CuCoPtNi (#47)
functional: DFT-PBEsol
formation energy from the elements: 0.0 eV atom⁻¹

CuCr$_2$O$_4$ (#74)
functional: DFT-PBE
formation energy from the elements: -1.6 eV atom⁻¹
experimental value: CuCr2O4 (I41/amd): formation enthalpy -1293 kJ/mol, or -1.9151 eV/atom (298 K)